First-principles data

Calculations on the Ru_V defect in pyrochlore Y₂V₂O₇ (1/8 substitution) with r2SCAN yield an electronic density of states near the Fermi level (within about 0.4 eV) of 0.203 states/eV per atom, a spin polarisation in the vicinity of the Fermi level of 70.65 %, a cell spin magnetic moment of 9.008 Bohr magnetons and a maximum spin magnetic moment on a single atom of 1.379 Bohr magnetons.
With rev-vdW-DF2, we obtain for the Ti_W⁰ defect (next to 8 W) in TiW₃ (Fm3̄m, #225) (32-atom supercell) an electronic density of states near the Fermi level (within about 0.4 eV) of 0.916 states/eV per atom.
Calculations on FeCo₃B₂ (Fmm2, #42) with r2SCAN yield an electronic density of states near the Fermi level (within about 0.4 eV) of 0.574 states/eV per atom, a spin polarisation in the vicinity of the Fermi level of -58.01 % and a maximum spin magnetic moment on a single atom of 2.692 Bohr magnetons.
With r2SCAN, we obtain for HfW₂RuO₈ (Cmm2, #35) an electronic density of states near the Fermi level (within about 0.4 eV) of 0.329 states/eV per atom.
Calculations on Mg₂Sc₄Sn₃Si (Amm2, #38) with PBEsol yield an electronic density of states near the Fermi level (within about 0.4 eV) of 0.499 states/eV per atom and an excess enthalpy over a mechanical mixture of P4/mbm MgSc₂Sn₂ and P4/mbm MgSc₂Si₂ of 20.49 meV per atom.
Calculations on Sc₃Ni₈In (P3m1, #156) with HSEsol yield an electronic density of states near the Fermi level (within about 0.4 eV) of 0.468 states/eV per atom.
With r2SCAN, we obtain for Li substituting for Au in Y5Au2Sb (I4/mcm) (1 in 8) an electronic density of states near the Fermi level (within about 0.4 eV) of 0.795 states/eV per atom.
Calculations on a neutral Ir interstitial in SrNbIr2Al (I-4m2) (25-atom cell) with PBEsol yield an electronic density of states near the Fermi level (within about 0.4 eV) of 0.663 states/eV per atom.
With HSE06, we obtain for Ca substituting for La in LaYAuSi3 (Fmmm) (1 in 4) an electronic density of states near the Fermi level (within about 0.4 eV) of 0.281 states/eV per atom.
Calculations on Mo₃Se₃I (R3̄, #148) with LDA yield an electronic density of states near the Fermi level (within about 0.4 eV) of 0.504 states/eV per atom.
Calculations on Zr8Ga2BC (P422) with OFR2 yield an electronic density of states near the Fermi level (within about 0.4 eV) of 1.002 states/eV per atom.
With PBEsol, we obtain for the Pd_Ni defect (site 1 of 3) in Ni₃Fe (P4/nmm, #129) (x_Pd = 16.7%) an electronic density of states near the Fermi level (within about 0.4 eV) of 1.335 states/eV per atom, a spin polarisation in the vicinity of the Fermi level of -48.70 %, a cell spin magnetic moment of 8.503 Bohr magnetons and a maximum spin magnetic moment on a single atom of 2.559 Bohr magnetons.
With PBEsol, we obtain for the V_Pt⁰ defect in FePtPd₂ (P4/mmm, #123) (32-atom supercell) an electronic density of states near the Fermi level (within about 0.4 eV) of 1.007 states/eV per atom, a spin polarisation in the vicinity of the Fermi level of -43.93 %, a cell spin magnetic moment of 34.09 Bohr magnetons and a maximum spin magnetic moment on a single atom of 3.317 Bohr magnetons.
With HSE06+D3(BJ), we obtain for the V_Se⁰ defect (site 1 of 3) in HfZrSe₃Te (P3̄m1, #164) (36-atom supercell) an electronic density of states near the Fermi level (within about 0.4 eV) of 0.276 states/eV per atom.
With AM05, we obtain for Mn₂₁Au₂C₆ (R3m, #160) (far configuration) an electronic density of states near the Fermi level (within about 0.4 eV) of 1.178 states/eV per atom, a spin polarisation in the vicinity of the Fermi level of 0.78 %, a cell spin magnetic moment of 1.019 Bohr magnetons and a maximum spin magnetic moment on a single atom of 0.840 Bohr magnetons.
Calculations on a neutral V vacancy (next to 5 Ru and 9 V) in V2Ru (P-3m1) (36-atom cell) with HSE06 (remark: doubtful: the average over energy may be far from the value at the Fermi level itself, and can even change the other way) yield an electronic density of states near the Fermi level (within about 0.4 eV) of 0.472 states/eV per atom.
Calculations on Cd substituting for Bi in MgCu4Bi (F-43m) (1 in 4) with SG4 yield an electronic density of states near the Fermi level (within about 0.4 eV) of 0.239 states/eV per atom.
With PBEsol+SOC, we obtain for the Ga_Si defect in B2 CoSi (1/16 substitution) an electronic density of states near the Fermi level (within about 0.4 eV) of 0.672 states/eV per atom, a cell spin magnetic moment of 7.895 Bohr magnetons, a maximum spin magnetic moment on a single atom of 0.538 Bohr magnetons and a maximum magnitude of the site-projected orbital moment of 0.013 Bohr magnetons.
Calculations on the V_La⁰ defect in CaLa₂Cu₄Si₄ (Immm, #71) (33-atom supercell) with HSEsol yield an electronic density of states near the Fermi level (within about 0.4 eV) of 0.359 states/eV per atom.
Calculations on the Cs_Ba defect in Ba₂Mg₃Ag (R3̄m, #166) (1/8 substitution) with HISS yield an electronic density of states near the Fermi level (within about 0.4 eV) of 0.710 states/eV per atom.
Calculations on the Si_Al defect in beta1-Cu₃Al (Fm3̄m, #225) (1/8 substitution) with r2SCAN+SOC yield an electronic density of states near the Fermi level (within about 0.4 eV) of 0.264 states/eV per atom.
Calculations on InGa₇ (I4/mmm, #139) with HISS yield an electronic density of states near the Fermi level (within about 0.4 eV) of 0.346 states/eV per atom.
With r2SCAN, we obtain for the Zn_Au defect in Pt₂Au₂Cu₃ (P1̄, #2) (1/8 substitution) an electronic density of states near the Fermi level (within about 0.4 eV) of 0.388 states/eV per atom.
Calculations on ZrFeNi₃Pd (R3m, #160) with r2SCAN yield an electronic density of states near the Fermi level (within about 0.4 eV) of 0.782 states/eV per atom, a spin polarisation in the vicinity of the Fermi level of -52.22 % and a maximum spin magnetic moment on a single atom of 3.153 Bohr magnetons.
With HSE06, we obtain for Sc2Ru12P7 (P-6) an electronic density of states near the Fermi level (within about 0.4 eV) of 0.325 states/eV per atom.
Calculations on Mg₆AuBi₂ (P6̄2m, #189) with LDA yield an electronic density of states near the Fermi level (within about 0.4 eV) of 0.267 states/eV per atom.
With MS-PBEl, we obtain for Hf₃AlN (Cmcm, #63) an electronic density of states near the Fermi level (within about 0.4 eV) of 0.492 states/eV per atom.
Calculations on CaPd₂O₄ (I4₁/a, #88) with SOGGA yield an electronic density of states near the Fermi level (within about 0.4 eV) of 0.704 states/eV per atom.
Calculations on PtCuAl₆ (Pmmm, #47) with LDA yield an electronic density of states near the Fermi level (within about 0.4 eV) of 0.326 states/eV per atom.
With r2SCAN-L, we obtain for the V_Pt⁰ defect (next to 2 Pd, 8 Pt and 2 Ru) in RuPt₆Pd (P4/mmm, #123) (32-atom supercell) an electronic density of states near the Fermi level (within about 0.4 eV) of 1.389 states/eV per atom.
With r2SCAN, we obtain for YRhPtSi₂ (P4/nmm, #129) an electronic density of states near the Fermi level (within about 0.4 eV) of 0.328 states/eV per atom.
With HSE06, we obtain for Te substituting for P (site 3 of 4) in Hf4Ni3P8 (P-4m2) (6.25% Te) an electronic density of states near the Fermi level (within about 0.4 eV) of 0.270 states/eV per atom.